{"compound": "ordered PbZr0.5Ti0.5O3", "space_group": "R3m, #160", "system": "W(Pb), at the 3a Wyckoff position with 9 O nearest neighbours, average distance 2.77 Å", "method": "r²SCAN with HSE06 band edges", "remark": "the carriers may be the host's own; a charge may not be stable; a further charge may be stable", "lower limit of the stable charge states [e]": -4}
{"compound": "ordered Hf0.5Zr0.5O2", "space_group": "P2_1, #4", "system": "P(i), ordered phase of the alloy", "method": "DD-RSH-CAM", "remark": "a lower state may be missing; the guest may have taken a host atom's site; this method missed its lab check", "lower limit of the stable charge states [e]": -3}
{"compound": "3C-SiC", "space_group": "F-43m", "system": "Ir on Si's site", "method": "DD-RSH-CAM", "remark": "a charge may not be stable", "lower limit of the stable charge states [e]": -1}
{"compound": "sphalerite zinc monoselenide", "system": "As(i)", "method": "DD-RSH-CAM", "remark": "a lower state may be missing; a further charge may be stable; this method missed its lab check", "lower limit of the stable charge states [e]": -1}
{"compound": "monoclinic HfO2", "space_group": "P21/c", "system": "Si on Hf's site", "method": "r²SCAN with HSE06 band edges", "lower limit of the stable charge states [e]": -2}
{"compound": "cubic yttrium sesquioxide", "system": "Ce(Y), at the 8a Wyckoff position with 6 O nearest neighbours, average distance 2.28 Å", "method": "DD-RSH-CAM", "remark": "the carriers may be the host's own; a charge may not be stable; not checked against measurements", "lower limit of the stable charge states [e]": -1}
{"compound": "CuAu-ordered Ga0.5Al0.5As", "space_group": "P-4m2, #115", "system": "Pb(Al), ordered phase of the alloy", "method": "r²SCAN with HSE06 band edges", "remark": "a charge may not be stable; this method missed its lab check", "lower limit of the stable charge states [e]": -1}
{"compound": "rutile titanium(IV) oxide", "space_group": "P4_2/mnm, #136", "system": "Mn(i)", "method": "HSE06 hybrid DFT", "remark": "a lower state may be missing; a further charge may be stable; this method missed its lab check", "lower limit of the stable charge states [e]": 0.00}
{"compound": "zinc-blende Ge0.5Si0.5", "space_group": "F-43m, #216", "system": "Ag(Ge)", "method": "HSE06 hybrid DFT", "remark": "a charge may not be stable", "lower limit of the stable charge states [e]": -2}
{"compound": "boron nitride (BN)", "space_group": "F-43m, #216", "system": "As(i)", "method": "DD-RSH-CAM", "remark": "a lower state may be missing; the guest may have taken a host atom's site; this method missed its lab check", "lower limit of the stable charge states [e]": -1}
{"compound": "zinc-blende ZnTe", "system": "As(Zn)", "method": "HSE06 hybrid DFT", "remark": "a charge may not be stable; a further charge may be stable", "lower limit of the stable charge states [e]": -3}
{"compound": "Si2CN4", "space_group": "Aea2", "system": "In on Si's site", "method": "DD-RSH-CAM", "remark": "a lower state may be missing; the carriers may be the host's own; a charge may not be stable; a further charge may be stable; this method missed its lab check", "lower limit of the stable charge states [e]": -3}
{"compound": "rhombohedral germanium(II) telluride", "system": "Cr(i)", "method": "r²SCAN+rVV10 with HSE06 band edges", "remark": "a lower state may be missing; a further charge may be stable; this method missed its lab check", "lower limit of the stable charge states [e]": 0.00}
{"compound": "wurtzite aluminium nitride", "system": "C(N)", "method": "HSE06 hybrid DFT", "remark": "a further charge may be stable; not checked against measurements", "lower limit of the stable charge states [e]": -1}
{"compound": "HfSiO4", "space_group": "I41/amd", "system": "Ge on Hf's site", "method": "DD-RSH-CAM", "remark": "a further charge may be stable", "lower limit of the stable charge states [e]": -2}
{"compound": "Si2ON2", "space_group": "Cmc21", "system": "P on O's site", "method": "DD-RSH-CAM", "remark": "a further charge may be stable; this method missed its lab check", "lower limit of the stable charge states [e]": -1}
{"compound": "α-gallium sesquioxide", "system": "As(O)", "method": "HSE06 hybrid DFT", "remark": "not checked against measurements", "lower limit of the stable charge states [e]": -1}
{"compound": "zinc-blende aluminum monophosphide", "system": "Sn(P)", "method": "r²SCAN with HSE06 band edges", "remark": "this method missed its lab check", "lower limit of the stable charge states [e]": -1}
{"compound": "zirconium(IV) oxide (ZrO2)", "space_group": "P4_2/nmc, #137", "system": "Ar(i)", "method": "HSE06 hybrid DFT", "remark": "a lower state may be missing; the carriers may be the host's own; a charge may not be stable; a further charge may be stable; this method missed its lab check", "lower limit of the stable charge states [e]": -1}
{"compound": "IGZO (ZnInGaO4)", "space_group": "R3m, #160", "system": "As(i)", "method": "r²SCAN with HSE06 band edges", "remark": "a lower state may be missing", "lower limit of the stable charge states [e]": 0.00}
{"compound": "LiNbO3-type lithium metatantalate", "system": "F(i)", "method": "r²SCAN with HSE06 band edges", "remark": "a lower state may be missing", "lower limit of the stable charge states [e]": -1}
{"compound": "alpha-trisilicon tetranitride", "system": "H(N), at the 2a Wyckoff position with 3 Si nearest neighbours, average distance 1.73 Å", "method": "r²SCAN with HSE06 band edges", "remark": "a charge may not be stable; a further charge may be stable; the carriers may be the host's own", "lower limit of the stable charge states [e]": -4}
{"compound": "2H-MoSe2", "space_group": "P63/mmc", "system": "interstitial H", "method": "DD-RSH-CAM", "remark": "a charge may not be stable; not checked against measurements", "lower limit of the stable charge states [e]": -1}
{"compound": "ordered Sc0.125Al0.875N", "space_group": "Cm, #8", "system": "Ba(Sc), ordered phase of the alloy", "method": "HSE06 hybrid DFT", "remark": "a further charge may be stable; not checked against measurements", "lower limit of the stable charge states [e]": -1}
{"compound": "wurtzite cadmium monosulfide", "system": "C(S)", "method": "r²SCAN+rVV10 with HSE06 band edges", "remark": "a charge may not be stable; a further charge may be stable", "lower limit of the stable charge states [e]": -2}
{"compound": "α-aluminium trifluoride", "space_group": "R-3c, #167", "system": "Mg(Al)", "method": "HSE06 hybrid DFT", "remark": "a lower state may be missing; a further charge may be stable; not checked against measurements", "lower limit of the stable charge states [e]": -1}
{"compound": "2H-tungsten(IV) selenide", "system": "Er(W)", "method": "DD-RSH-CAM", "remark": "a charge may not be stable; this method missed its lab check", "lower limit of the stable charge states [e]": -3}
{"compound": "wurtzite cadmium(II) selenide", "system": "As(Cd)", "method": "DD-RSH-CAM", "remark": "a further charge may be stable", "lower limit of the stable charge states [e]": 0.00}
{"compound": "zinc-blende GaAs", "space_group": "F-43m", "system": "W on Ga's site", "method": "HSE06 hybrid DFT", "remark": "a charge may not be stable", "lower limit of the stable charge states [e]": -1}
{"compound": "ZrSiO4", "space_group": "I41/amd", "system": "Al on Si's site", "method": "DD-RSH-CAM", "remark": "a lower state may be missing; a further charge may be stable; this method missed its lab check", "lower limit of the stable charge states [e]": -1}
{"compound": "cubic scandium sesquioxide", "space_group": "Ia-3, #206", "system": "Al(Sc), at the 8a Wyckoff position with 6 O nearest neighbours, average distance 2.12 Å", "method": "DD-RSH-CAM", "remark": "a further charge may be stable", "lower limit of the stable charge states [e]": 0.00}
{"compound": "γ-indium(II) selenide", "system": "Ge(Se), at the 3a Wyckoff position with 3 In nearest neighbours, average distance 2.65 Å", "method": "HSE06 hybrid DFT", "remark": "a further charge may be stable; a charge may not be stable", "lower limit of the stable charge states [e]": -2}